crystal & symmetry & system & method & remark & result & lab value \\
\hline
CdMg$_{2}$Se$_{2}$Te & Imm2 & - & G0W0 with spin-orbit coupling & - & theoretical band gap 2.89 eV & - \\
PdRb$_{2}$Se$_{2}$ & Immm & - & DFT (r2SCAN) & - & bulk modulus 30 GPa & - \\
I$_{2}$ORb$_{4}$ & I4/mmm & - & TDDFT on the F centre (PBE0, in an embedded cluster) & - & mean energy of the F centre's absorption band by TDDFT 1.84 eV; photon energy of the lowest part of the F centre's band by TDDFT 1.78 eV; splitting of the F centre's band by TDDFT 0.18 eV & - \\
NdPdSn & Pnma & - & DFT (r2SCAN) & - & density 8.70 g/cm³; energy above competing phases -75 meV/atom; states at Fermi level 0.61 per eV per atom & - \\
GaLaO$_{6}$Te & P-31c & - & a fit to the RPA's screening (on r2SCAN's bands) & - & inverse range of the screening 1.41 Å⁻¹ & - \\
Co$_{5}$GeMn$_{6}$ & Cmmm & - & DFT (r2SCAN) & - & net moment 2.21 μB/atom & - \\
CeNiSi$_{2}$ & Cmcm & - & r2SCAN+rVV10 & - & largest atomic moment 0.65 μB; magnetisation 0.00 T; size of the spin polarisation at Fermi level 0.00 %; lead of parallel spins over the best other order -11 meV per magnetic atom & - \\
GdAlF6 & Fm-3m & - & DFT (r2SCAN) & - & volume 16.3 Å³/atom & - \\
BTb & R-3m & - & r2SCAN+D4 & - & exfoliation energy 115.6 meV/Å²; exfoliation energy without the dispersion term 104.62 meV/Å² & - \\
CNb$_{2}$(011) surface & Pnma & - & RPBE & - & adsorption energy of H by RPBE -1.04 eV & - \\
B1 PbSe & - & - & HSE06 with spin-orbit coupling & - & theoretical band gap 0.15 eV & band gap 0.28 eV (direct) \\
ReAlGe & I4mm & - & r2SCAN+rVV10 & - & theoretical band gap 0.24 eV & - \\
CuGe$_{12}$P$_{3}$Si$_{16}$ & P1 & - & DFT (r2SCAN) & - & density 3.71 g/cm³; energy above competing phases 70 meV/atom; cohesive energy 4.21 eV/atom & - \\
Fe$_{3}$Pt$_{13}$(010) surface & Amm2 & - & DFT (r2SCAN) & - & surface energy 1.60 J/m2 & - \\
RbAlI3 & P21/c & (010) surface & r2SCAN+rVV10 & - & surface energy 0.16 J/m2 & - \\
Bi$_{4}$Cu$_{2}$O$_{12}$Sr$_{3}$ & P1 & spin polarisation off & DFT (r2SCAN) & - & volume 15.0 Å³/atom & - \\
Bi$_{2}$Fe$_{4}$O$_{9}$(001) surface & Pbam & on: cation & r2SCAN+U & - & adsorption energy of CO on a metal or metalloid ion -0.40 eV & - \\
GeNi$_{2}$ & P6$_{3}$/mmc & - & DFT (r2SCAN) & - & density 9.14 g/cm³; energy above competing phases 34 meV/atom; cohesive energy 4.61 eV/atom; states at Fermi level 0.60 per eV per atom & - \\
Ba2ZnWO6 & Fm-3m & - & hybrid DFT (HSE06) & - & energy of formation -2.50 eV/atom & - \\
Mo$_{3}$Ta$_{2}$ & I4/mmm & - & optB86b-vdW & - & density 13.19 g/cm³; energy above competing phases -4 meV/atom; states at Fermi level 0.57 per eV per atom & - \\
AgFeO$_{7}$V$_{2}$ & P-1 & - & r2SCAN+U & - & net moment 0.00 μB/atom & - \\
BiS$_{6}$Y$_{3}$ & P2$_{1}$/m & - & hybrid DFT (HSE06) & - & theoretical least direct gap 2.71 eV; theoretical band gap with spin-orbit coupling 2.07 eV & - \\
GeMn$_{5}$ & P-1 & - & DFT (r2SCAN) & - & net moment 0.00 μB/atom & - \\
Se$_{4}$SnZn$_{2}$ & I-4 & - & the study of doping limits (r2SCAN, against HSE06's band edges) & - & p-type doping limit above the valence-band top 0.42 eV; n-type doping limit below the conduction-band bottom -0.07 eV; higher doping limit 0.42 eV & - \\
FeZn(110) surface & P4/mmm & - & DFT (r2SCAN) & - & work function 4.37 eV & - \\
BaCu$_{10}$P$_{4}$ & C2/m & Al at an interstitial site & DFT (r2SCAN) & with one Cu atom pushed out of its site & voltage for one added Al atom -0.01 V; volume that one added Al atom takes up 23.6 Å³ & - \\
GeIKO$_{6}$ & P312 & - & DFT (r2SCAN) & - & net moment 0.00 μB/atom & - \\
SbSe$_{4}$Te & P2/m & - & r2SCAN+rVV10 & - & energy of formation -0.09 eV/atom & - \\
Hf$_{3}$Si$_{4}$Zr$_{2}$(111) surface & P4$_{1}$2$_{1}$2 & - & DFT (r2SCAN) & - & surface energy 2.16 J/m2 & - \\
Cu3GeO4 & Pmn21 & - & r2SCAN+rVV10 & the magnetic order is undecided & largest atomic moment 0.35 μB; magnetisation 0.13 T; size of the spin polarisation at Fermi level 100 %; lead of parallel spins over the best other order 0.0 meV per magnetic atom & - \\
AsGeNi$_{4}$ & Pnma & - & DFT (r2SCAN) & - & net moment 0.00 μB/atom & - \\
rock-salt MgSe & Fm-3m & (100) surface & r2SCAN+rVV10 & - & ionization energy 5.53 eV & - \\